crystal	space group	case	functional	remark	highest Γ-point phonon frequency [cm⁻¹]
In3Sn	No. 65	ε_biax = -0.75% in the (010) plane	PET-OMAD-S (machine-learned potential)	doubtful: it relaxed to a cell whose proportions differ from the given one's by over 8%; without LO-TO splitting	111